[LDA] Ag2CdZn3Ga2S8 (P1), Cl substituting for S (site 2 of 8), 1 in 16: net spin magnetic moment per cell = 0.926 μ_B, largest single-site spin moment (m_max) = 0.445 μ_B
[sX-LDA] IrAsTe (Pmn21, orthorhombic), (100) surface, 13.8 Å slab (remark: doubtful: it includes the strain energy of another functional's geometry): surface energy γ = 1.5 J/m2